Calculated properties

VTa2 (P-3m1) by HSE06 (remark: doubtful: it includes the strain energy of another functional's geometry) => formation energy 0.06 eV per atom
MgHfF6 (Fm-3m) by RPA@r2SCAN => formation energy -3.91 eV per atom
In4SnSb (P4/mmm) by r²SCAN => formation energy 0.08 eV per atom
NaMg2InS4 (I-42m) by r2SCAN+D3(BJ) (remark: doubtful: it includes the strain energy of another functional's geometry) => formation energy -1.41 eV per atom
Pt4Ag3 (I4/mmm) by HSE06 => formation energy -0.02 eV per atom
CsNaZrF6 (P312) by BEEF-vdW => formation energy -3.53 eV per atom
BaSrTa2N2S4 (I4mm) by PBEsol => formation energy -1.31 eV per atom
YHfInAl (P4mm) by r2SCAN+D3(BJ)-ATM => formation energy -0.40 eV per atom
Au4Cu3 (I4/mmm) by SevenNet-l3i5 (machine-learned potential) => formation energy -0.01 eV per atom
Ti2WAl3 (Cmmm) by N12 => formation energy -0.30 eV per atom
TlCdInI5Br (P1) by optB88-vdW => formation energy -0.90 eV per atom
Li2CdSiSeS2Te (P1) by LDA (remark: doubtful: it includes the strain energy of another functional's geometry) => formation energy -0.83 eV per atom
ordered BaIn0.5Ga1.5 (Cm) by BEEF-vdW (remark: doubtful: it includes the strain energy of another functional's geometry) => formation energy -0.45 eV per atom
ZrPtGa2 (Cmcm) by r²SCAN => formation energy -0.86 eV per atom
CaRu2Ga3 (P6/mmm) by LDA => formation energy -0.36 eV per atom
CaIrNiSi2 (I-4m2) by LDA => formation energy -0.84 eV per atom
SrGe2Cl6 (C2/m) by PET-MAD-S 1.6 (machine-learned potential) (remark: doubtful: it includes the strain energy of another functional's geometry) => formation energy -1.48 eV per atom
LiAg2AlF6 (Fm-3m) by MS0 => formation energy -2.43 eV per atom
Zr2NbSi2 (P4/mbm) by r²SCAN => formation energy -0.92 eV per atom
Li2LaAlO4 (I-42m) by r2SCAN+D3(BJ)-ATM => formation energy -3.03 eV per atom
Ti3SnN2 (P6_3/mmc) by rev-vdW-DF2 (remark: doubtful: it includes the strain energy of another functional's geometry) => formation energy -1.43 eV per atom
Ge3Si11 (R3m) by HSE06 => formation energy 0.01 eV per atom
RhCu2Al2 (P3m1) by PBEsol => formation energy -0.36 eV per atom
Ta3Se (Pm-3n) by r2SCAN+SOC => formation energy 0.03 eV per atom
InGaAlSb3 (Cc) by r²SCAN => formation energy -0.24 eV per atom
Rb2ThAu2Se4 (C2/m) by HSE06 (remark: doubtful: it includes the strain energy of another functional's geometry) => formation energy -1.18 eV per atom
Sc3TiRh2 (P4mm) by PET-OMat-S (machine-learned potential) => formation energy -0.57 eV per atom
Ba2SrF6 (Immm) by PBEsol => formation energy -3.91 eV per atom
LuGa3Al2P6 (P3m1) by rSCAN => formation energy -0.66 eV per atom
LiZr3 (Cmcm) by PET-MAD-S 1.6 (machine-learned potential) => formation energy 0.17 eV per atom
Ta3MoAsP3 (Amm2) by HSE06 (remark: doubtful: it includes the strain energy of another functional's geometry) => formation energy -0.90 eV per atom
Sc2RuAgC (P4/mmm) by r²SCAN => formation energy -0.49 eV per atom